DFT results

r²SCAN run on monoclinic HfO2 in P21/c, interstitial B, net spin 1 μB at charge +2 and 0 μB at charge +1, in a metastable form at charge +2 (remark: one charge is never the lowest (negative U); such energies were too low in their lab check) finished: vertical emission energy if radiative (electron capture at charge +2) = 0.93 eV, vertical photoionization energy (electron release from charge +1) = 3.62 eV
DD-r2SCAN run on alpha-quartz silicon(IV) oxide, pair made of a missing O atom and substitutional As on the Si site, M_tot = 1 μ_B at q = +2, M_tot = 0 μ_B at q = +1, metastable state at q = +2 (remark: such values missed their lab check) finished: vertical emission energy if radiative (electron capture at charge +2) = 6.75 eV, vertical photoionization energy (electron release from charge +1) = 9.91 eV, vertical emission energy if radiative (hole capture at charge +1) = 0.67 eV, vertical photoionization energy (hole release from charge +2) = 3.83 eV
HISS run on diamond cubic elemental silicon in Fd-3m, pair made of an interstitial Li atom and a vacancy, net spin moment: 3 μB for charge 0, 2 μB for charge -1 (remark: the spin is unsure; such values missed their lab check) finished: vertical emission energy if radiative (electron capture at charge 0) = 0.29 eV, vertical photoionization energy (electron release from charge -1) = 0.71 eV, vertical emission energy if radiative (hole capture at charge -1) = 0.71 eV, vertical photoionization energy (hole release from charge 0) = 1.13 eV
HISS run on diamond-cubic Ge in Fd-3m, interstitial H, net spin 0 μB at charge +1 and 1 μB at charge 0 (remark: one charge is never the lowest (negative U); such values missed their lab check) finished: vertical emission energy if radiative (electron capture at charge +1) = 0.11 eV, vertical photoionization energy (electron release from charge 0) = 0.22 eV, vertical emission energy if radiative (hole capture at charge 0) = 0.84 eV, vertical photoionization energy (hole release from charge +1) = 0.95 eV
HISS run on bixbyite indium sesquioxide, oxygen divacancy, M_tot = 1 μ_B at q = +3, M_tot = 0 μ_B at q = +2, metastable state at q = +3 (remark: one charge is never the lowest (negative U); the pair isn't bound at some charges; such values missed their lab check) finished: vertical emission energy if radiative (electron capture at charge +3) = 0.95 eV, vertical photoionization energy (electron release from charge +2) = 2.51 eV
HSE06 run on beta-Ga2O3 in C2/m, Cr on Ga's site, on the Ga site with 4 O neighbours at a mean 1.84 Å, net spin 0 μB at charge +3 and 1 μB at charge +2 (remark: such energies were too low in their lab check) finished: vertical emission energy if radiative (electron capture at charge +3) = 2.70 eV
DD-r2SCAN run on beta-Si3N4 in P63/m, P on N's site, on the N site with 3 Si neighbours at a mean 1.73 Å, net spin 1 μB at charge +1 and 0 μB at charge 0, in a metastable form at charge 0 (remark: one charge is never the lowest (negative U); such values missed their lab check) finished: vertical emission energy if radiative (electron capture at charge +1) = 3.54 eV, vertical photoionization energy (electron release from charge 0) = 5.14 eV, vertical emission energy if radiative (hole capture at charge 0) = 1.81 eV, vertical photoionization energy (hole release from charge +1) = 3.41 eV
r²SCAN run on wurtzite gallium mononitride in P63mc, substitutional K on the Ga site, net spin moment: 2 μB for charge 0, 1 μB for charge -1 (remark: the spin is unsure; such energies were too low in their lab check) finished: vertical emission energy if radiative (electron capture at charge 0) = 1.30 eV, vertical photoionization energy (electron release from charge -1) = 1.97 eV, vertical emission energy if radiative (hole capture at charge -1) = 0.40 eV, vertical photoionization energy (hole release from charge 0) = 1.06 eV
DD-r2SCAN run on zinc-blende SiGe in F-43m, Pd on Si's site, an ordered alloy, net spin 1 μB at charge +1 and 0 μB at charge 0 (remark: the same atoms are lower as another defect; the spin is unsure; such values missed their lab check) finished: vertical emission energy if radiative (electron capture at charge +1) = 0.73 eV, vertical photoionization energy (electron release from charge 0) = 0.96 eV, vertical emission energy if radiative (hole capture at charge 0) = 0.14 eV, vertical photoionization energy (hole release from charge +1) = 0.36 eV
r²SCAN run on 4H-SiC in P63mc, N on C's site next to interstitial H, on the quasi-cubic site of C, net spin 1 μB at charge +1 and 0 μB at charge 0 (remark: one charge is never the lowest (negative U); such energies were too low in their lab check) finished: vertical emission energy if radiative (electron capture at charge +1) = 1.77 eV, vertical photoionization energy (hole release from charge +1) = 0.84 eV
HISS run on A-type lanthanum(III) oxide, interstitial H atom, M_tot = 1 μ_B at q = 0, M_tot = 0 μ_B at q = -1, metastable state at q = 0 (remark: one charge is never the lowest (negative U); such values missed their lab check) finished: vertical emission energy if radiative (electron capture at charge 0) = 2.27 eV, vertical photoionization energy (electron release from charge -1) = 4.97 eV
DD-r2SCAN run on indium gallium zinc oxide in P2/m, substitutional S on the O site, cation-ordered structure, O site coordinated by 2 Ga + 2 Zn, average distance 2.03 Å, total magnetic moment 1 μB for q = +1 and 0 μB for q = 0, metastable configuration for q = 0 (remark: one charge is never the lowest (negative U); such values missed their lab check) finished: vertical emission energy if radiative (electron capture at charge +1) = 1.88 eV, vertical photoionization energy (electron release from charge 0) = 3.45 eV, vertical emission energy if radiative (hole capture at charge 0) = 0.63 eV, vertical photoionization energy (hole release from charge +1) = 2.20 eV
HISS run on monoclinic zirconium oxide, substitutional Rh on the Zr site, net spin moment: 1 μB for charge 0, 0 μB for charge -1 (remark: the host also self-traps holes; such values missed their lab check) finished: vertical emission energy if radiative (hole capture at charge -1) = 1.29 eV, vertical photoionization energy (hole release from charge 0) = 3.03 eV
DD-r2SCAN run on cubic gallium monoarsenide, substitutional Re on the Ga site, net spin moment: 1 μB for charge +1, 0 μB for charge 0 (remark: such values missed their lab check) finished: vertical emission energy if radiative (electron capture at charge +1) = 0.97 eV, vertical photoionization energy (electron release from charge 0) = 1.11 eV, vertical emission energy if radiative (hole capture at charge 0) = 0.23 eV, vertical photoionization energy (hole release from charge +1) = 0.37 eV
HSE06 run on w-aluminium nitride, pair made of a missing Al atom and substitutional Y on the Al site, M_tot = 2 μ_B at q = +1, M_tot = 3 μ_B at q = 0, metastable state at q = +1 (remark: the same atoms are lower as another defect; may be a broken-symmetry spin state; the spin is unsure; such energies were too low in their lab check) finished: vertical emission energy if radiative (electron capture at charge +1) = 4.21 eV, vertical photoionization energy (electron release from charge 0) = 5.50 eV, vertical emission energy if radiative (hole capture at charge 0) = 0.09 eV, vertical photoionization energy (hole release from charge +1) = 1.38 eV